Calculated properties

| Crystal | System | Functional | Remark | Site-projected s spin magnetisation (PAW sphere) [electrons] | p component of the local spin magnetization in the PAW sphere [electrons] |
|---|---|---|---|---|---|
| low-density a-InGaZnO4 (ρ = 5.53 g/cm³) | O atom (neighbours Ga at 1.84 Å (which has 4 O), Zn at 1.85 Å (4 O), Zn at 1.96 Å (4 O); H at 2.24 Å; 2.24 Å from the defect) at interstitial H (charge 0; as H on metal; nearest metals Zn at 1.7 Å, Zn at 1.7 Å, Ga at 3.0 Å, Zn at 3.3 Å and In at 3.4 Å) | LAK on r²SCAN geometries | a learned potential made the glass; the structure isn't a minimum in HSE06; this form is never the stable one in HSE06 | 0.008 | 0.128 |